{"formula": "N on O's site with added H near the interface of amorphous Al2O3 on amorphous InGaZnO4", "case": "2.7 Å into the amorphous InGaZnO4 from interface 2", "xc": "HSE06", "remark": "one site in one model; the defect moves or rebonds away from this site; an unsure charge correction; the passivant doesn't stay bonded at the defect; a nearby site is lower; a lower state of another sort isn't counted; includes a wider rearrangement of the stack; not checked against measurements", "binding energy (positive if bound) relative to a free H atom (charge +5 before and after) [eV]": 3.21, "binding energy (positive if bound) relative to a free H atom (Fermi level at the VBM of amorphous InGaZnO4) [eV]": 4.93, "binding energy (positive if bound) relative to a free H atom (Fermi level at mid-gap of amorphous InGaZnO4) [eV]": 3.62}